Simulation summary

bare Rh(111), gain peak (mostly the antisymmetric C-H stretch of CH3 bonded to C; the lower in wavenumber of 2 such) in the infrared difference spectrum (after less before, reacting groups only, field normal to the surface, 20 cm-1 line width) of the step ZnEt2 → ZnEt* + Et*, 1.0 nm² cell; r²SCAN+rVV10 (remark: not checked against measurements; the product may have lower forms); infrared intensity per cell of a single line as high as the gain peak: 11 km/mol
O/Mo(110) (2×1), 0.5 ML in threefold hollow sites, gain peak (mostly the umbrella of CH3 bonded to Si) in the infrared difference spectrum (after less before, reacting groups only, field normal to the surface, 20 cm-1 line width) of the step SiMe3(NMe2) → SiMe3* + NMe2*, 1.1 nm² cell; r²SCAN+rVV10 (remark: not checked against measurements; the product may have lower forms); infrared intensity per cell of a single line as high as the gain peak: 13 km/mol
low-cristobalite SiO2(101) (single-silanol coverage: 4.9 nm⁻²), gain peak (mostly the O-H stretch of hydrogen-bonded OH bonded to Si) in the infrared difference spectrum (after less before, reacting groups only, field normal to the surface, 20 cm-1 line width) of the step O-H* + Hf(MeCp)2Me(OMe) → O-Hf(MeCp)Me(OMe)* + MeCpH, 1.6 nm² cell; r²SCAN+rVV10 (remark: not checked against measurements; the product may have lower forms); infrared intensity per cell of a single line as high as the gain peak: 310 km/mol
hydroxylated α-Al2O3(0001), with 15.3 bridging OH per nm², gain peak (mostly the O-H stretch of hydrogen-bonded OH bonded to two Al and Ru) in the infrared difference spectrum (after less before, reacting groups only, field normal to the surface, 20 cm-1 line width) of the step Ru(dmbd)(CO)3 → Ru(dmbd)(CO)2* + CO (dmbd = 2,3-dimethylbutadiene), 1.4 nm² cell; r²SCAN+rVV10 (remark: not checked against measurements; the product may have lower forms); infrared intensity per cell of a single line as high as the gain peak: 18 km/mol
AlN(10-10) with OH and H coadsorbed one per site on all first-layer Al and N atoms respectively, gain peak (mostly the C-H stretch of CH3 bonded to N; the lower in wavenumber of 2 such) in the infrared difference spectrum (after less before, reacting groups only, field normal to the surface, 20 cm-1 line width) of the step O-H* + Hf(NMe2)4 → O-Hf(NMe2)3* + HNMe2, 0.9 nm² cell; r²SCAN+rVV10 (remark: not checked against measurements; noisy force constants; the product may have lower forms); infrared intensity per cell of a single line as high as the gain peak: 86 km/mol
β-Si3N4(0001) with NH2 and NH coverages of 6.0 and 6.0 nm⁻², gain peak (mostly the scissor of NH2 bonded to Hf) in the infrared difference spectrum (after less before, reacting groups only, field normal to the surface, 20 cm-1 line width) of the step N-HfCl2(NH2)* + NH3 → N-HfCl(NH2)2* + HCl (earlier: HfCl4 binds at N-H and loses Cl as HCl, then NH3 replaces the grafted group's Cl with NH2, releasing HCl), 1.5 nm² cell; r²SCAN+rVV10 (remark: not checked against measurements; the product may have lower forms); infrared intensity per cell of a single line as high as the gain peak: 28 km/mol
(OH + H)/Si(100)-(2×1) with one pair on every dimer and all pairs oriented alike along the row, gain peak (mostly the antisymmetric deformation of CH3 bonded to Si) in the infrared difference spectrum (after less before, reacting groups only, field normal to the surface, 20 cm-1 line width) of the step O-H* + SiMe3(NMe2) → O-SiMe3* + HNMe2, 1.2 nm² cell; r²SCAN+rVV10 (remark: not checked against measurements; the product may have lower forms); infrared intensity per cell of a single line as high as the gain peak: 5.5 km/mol
hydroxylated m-HfO2(-111) surface (OH coverage: 2.3 nm⁻² terminal, 2.3 nm⁻² bridging), gain peak (mostly the O-H stretch of hydrogen-bonded OH bonded to two Hf; the lower in wavenumber of 2 such) in the infrared difference spectrum (after less before, reacting groups only, field normal to the surface, 20 cm-1 line width) of the step O-H* + MoF6 → O-MoF5* + HF, 1.3 nm² cell; r²SCAN+rVV10 (remark: not checked against measurements; other bonds also changed, which the equation doesn't show; the product may have lower forms); infrared intensity per cell of a single line as high as the gain peak: 30 km/mol
ruthenium(0001) carrying a quarter monolayer of oxygen in hcp hollows, (2×2), gain peak (mostly the symmetric C-H stretch of CH3 bonded to N) in the infrared difference spectrum (after less before, reacting groups only, field normal to the surface, 20 cm-1 line width) of the step Ti(NMe2)4 → Ti(NMe2)3* + NMe2*, 1.0 nm² cell; r²SCAN+rVV10 (remark: not checked against measurements; the product may have lower forms); infrared intensity per cell of a single line as high as the gain peak: 65 km/mol
Si0.5Ge0.5(100) bearing OH at the Si end and H at the Ge end of each dimer, zigzagging along the dimer row, gain peak (mostly the O-H stretch of hydrogen-bonded OH bonded to Si; the higher in wavenumber of 2 such) in the infrared difference spectrum (after less before, reacting groups only, field normal to the surface, 20 cm-1 line width) of the step O-H* + MoO2Cl2 → O-MoO2Cl* + HCl, 1.2 nm² cell; r²SCAN+rVV10 (remark: not checked against measurements; one random arrangement of the alloy; the product may have lower forms); infrared intensity per cell of a single line as high as the gain peak: 23 km/mol
clean Ir(111), gain peak (mostly the umbrella of CH3 bonded to C) in the infrared difference spectrum (after less before, reacting groups only, field normal to the surface, 20 cm-1 line width) of the step Pt(MeCp)Me3 → Pt(MeCp)Me2* + Me*, 1.0 nm² cell; r²SCAN+rVV10 (remark: not checked against measurements; other bonds also changed, which the equation doesn't show; the product may have lower forms); infrared intensity per cell of a single line as high as the gain peak: 2.7 km/mol
clean InP(110), gain peak (mostly the umbrella of CH3 bonded to Si; the lower in wavenumber of 2 such) in the infrared difference spectrum (after less before, reacting groups only, field normal to the surface, 20 cm-1 line width) of the step SiMe3(NMe2) → SiMe3* + NMe2*, 1.5 nm² cell; r²SCAN+rVV10 (remark: not checked against measurements; the product may have lower forms); infrared intensity per cell of a single line as high as the gain peak: 3.3 km/mol